{"formula": "CuAuSn", "sg": "I4/mmm", "case": "+2% equibiaxial strain in (001)", "xc": "HSE06", "remark": "doubtful", "energy difference ΔE with respect to the unstrained lattice [meV atom⁻¹]": 6.844}
{"formula": "Cs2CrBr6", "sg": "Fm-3m", "case": "+3% uniaxial strain along [110], other dimensions held", "xc": "PET-OMat-S (machine-learned potential)", "energy difference ΔE with respect to the unstrained lattice [meV atom⁻¹]": 1.240, "uniaxial stress (tension positive) [GPa]": 0.339}
{"formula": "SnGeSSe3", "sg": "P21/m", "case": "+1.5% equibiaxial strain in (100)", "xc": "MACE-MPA-0+D3(BJ) (machine-learned potential)", "energy difference ΔE with respect to the unstrained lattice [meV atom⁻¹]": 4.090, "average in-plane stress (σxx + σyy)/2 (tensile > 0) [GPa]": 1.825}
{"formula": "PbTiAs2O8", "sg": "C2/m", "case": "+3% equibiaxial strain in (010)", "xc": "SevenNet-l3i5 (machine-learned potential)", "energy difference ΔE with respect to the unstrained lattice [meV atom⁻¹]": 7.219, "average in-plane stress (σxx + σyy)/2 (tensile > 0) [GPa]": 2.530}
{"formula": "V6RuCo", "sg": "Pm-3", "case": "-1% uniaxial strain along [001]", "xc": "PET-OMat-S (machine-learned potential)", "energy difference ΔE with respect to the unstrained lattice [meV atom⁻¹]": 1.332, "uniaxial stress (tension positive) [GPa]": -3.271}
{"formula": "Sr2RhCoSi2", "sg": "P-4m2", "case": "+2.4% biaxial strain in the (001) plane", "xc": "PET-OMat-S (machine-learned potential)", "energy difference ΔE with respect to the unstrained lattice [meV atom⁻¹]": 3.224, "average in-plane stress (σxx + σyy)/2 (tensile > 0) [GPa]": 2.461}
{"formula": "SiSn", "sg": "Cm", "case": "-1.5% biaxial strain in the (001) plane", "xc": "r2SCAN", "energy difference ΔE with respect to the unstrained lattice [meV atom⁻¹]": 5.367, "average in-plane stress (σxx + σyy)/2 (tensile > 0) [GPa]": -1.957}
{"formula": "MgIn2SiN4", "sg": "I-42m", "case": "+2.4% equibiaxial strain in (001)", "xc": "MACE-MPA-0+D3(BJ) (machine-learned potential)", "energy difference ΔE with respect to the unstrained lattice [meV atom⁻¹]": 6.899, "average in-plane stress (σxx + σyy)/2 (tensile > 0) [GPa]": 3.404}
{"formula": "Nb2Se3", "sg": "P21/m", "case": "+1.2% biaxial strain in the (100) plane", "xc": "MACE-MPA-0 (machine-learned potential)", "energy difference ΔE with respect to the unstrained lattice [meV atom⁻¹]": 2.421, "average in-plane stress (σxx + σyy)/2 (tensile > 0) [GPa]": 1.516}
{"formula": "Ag8Ni", "sg": "I4/mmm", "case": "-1.5% equibiaxial strain in (001)", "xc": "EAM (force field)", "energy difference ΔE with respect to the unstrained lattice [meV atom⁻¹]": 2.345, "average in-plane stress (σxx + σyy)/2 (tensile > 0) [GPa]": -1.569}
{"formula": "HgZn3SSe3", "sg": "Cm", "case": "+2.4% biaxial strain in the (001) plane, other dimensions held", "xc": "PET-OMat-S (machine-learned potential)", "energy difference ΔE with respect to the unstrained lattice [meV atom⁻¹]": 10.22, "average in-plane stress (σxx + σyy)/2 (tensile > 0) [GPa]": 2.662}
{"formula": "LiCdInSe3", "sg": "Cm", "case": "+3% equibiaxial strain in (010)", "xc": "r2SCAN", "energy difference ΔE with respect to the unstrained lattice [meV atom⁻¹]": 9.894, "average in-plane stress (σxx + σyy)/2 (tensile > 0) [GPa]": 1.903}
{"formula": "InAu2Sb", "sg": "P4/mmm", "case": "+0.5% uniaxial strain parallel to [100]", "xc": "LDA", "remark": "doubtful: the k-mesh, or the interpolation on it, may be too coarse", "energy difference ΔE with respect to the unstrained lattice [meV atom⁻¹]": 0.062, "uniaxial stress (tension positive) [GPa]": 0.047}
{"formula": "Hf2OCl5", "sg": "I4/mmm", "case": "+2% equibiaxial strain in (001)", "xc": "r2SCAN", "remark": "doubtful", "energy difference ΔE with respect to the unstrained lattice [meV atom⁻¹]": 9.638}
{"formula": "tetragonal dichromium boride", "case": "+2% uniaxial strain parallel to [001]", "xc": "SevenNet-0 (machine-learned potential)", "energy difference ΔE with respect to the unstrained lattice [meV atom⁻¹]": 2.747, "uniaxial stress (tension positive) [GPa]": 4.562}
{"formula": "U2NiZnSn2", "sg": "P-6m2", "case": "+3% biaxial strain in the (0001) plane", "xc": "SevenNet-l3i5 (machine-learned potential)", "energy difference ΔE with respect to the unstrained lattice [meV atom⁻¹]": 22.34, "average in-plane stress (σxx + σyy)/2 (tensile > 0) [GPa]": 5.894}
{"formula": "Ti3Sn", "sg": "Pm-3m", "case": "-0.8% equibiaxial strain in (001)", "xc": "LDA", "energy difference ΔE with respect to the unstrained lattice [meV atom⁻¹]": 0.152, "average in-plane stress (σxx + σyy)/2 (tensile > 0) [GPa]": -0.197}
{"formula": "carbonyl sulphide (COS)", "sg": "R3m", "case": "+2% (10-10) biaxial strain, out-of-plane dimension fixed", "xc": "r2SCAN+rVV10", "energy difference ΔE with respect to the unstrained lattice [meV atom⁻¹]": 0.319, "average in-plane stress (σxx + σyy)/2 (tensile > 0) [GPa]": 0.445}
{"formula": "Hf2PtGe", "sg": "P21/m", "case": "+1.5% (001) biaxial strain, out-of-plane dimension fixed", "xc": "PET-OMat-S (machine-learned potential)", "energy difference ΔE with respect to the unstrained lattice [meV atom⁻¹]": 8.429, "average in-plane stress (σxx + σyy)/2 (tensile > 0) [GPa]": 4.559}
{"formula": "monteponite (cadmium monoxide)", "case": "+2.25% uniaxial strain parallel to [001]", "xc": "r2SCAN", "energy difference ΔE with respect to the unstrained lattice [meV atom⁻¹]": 2.721, "uniaxial stress (tension positive) [GPa]": 2.995}
{"formula": "IrCo3", "sg": "Imm2", "case": "+1.6% biaxial strain in the (001) plane, other dimensions held", "xc": "MACE-MPA-0 (machine-learned potential)", "energy difference ΔE with respect to the unstrained lattice [meV atom⁻¹]": 10.12, "average in-plane stress (σxx + σyy)/2 (tensile > 0) [GPa]": 8.083}
{"formula": "Sc5GeTe4", "sg": "I4/m", "case": "shear strain of +4.5% between the [100] and [001] directions", "xc": "PET-MAD-S 1.6 (machine-learned potential)", "energy difference ΔE with respect to the unstrained lattice [meV atom⁻¹]": 4.060, "shear stress component [GPa]": 1.182}
{"formula": "alpha-UCdO4", "case": "+1.5% equibiaxial strain in (0001)", "xc": "MACE-MPA-0+D3(BJ) (machine-learned potential)", "energy difference ΔE with respect to the unstrained lattice [meV atom⁻¹]": 3.428, "average in-plane stress (σxx + σyy)/2 (tensile > 0) [GPa]": 2.800}
{"formula": "SnGeBi4Te8", "sg": "Cm", "case": "+3% uniaxial strain along [010]", "xc": "rev-vdW-DF2", "energy difference ΔE with respect to the unstrained lattice [meV atom⁻¹]": 4.015, "uniaxial stress (tension positive) [GPa]": 1.294}